Computed values

In2NSb (R3m) was studied in PBEsol+D3(BJ), where its density of states within about 0.2 eV of the Fermi level equals 0.362 states/eV per atom.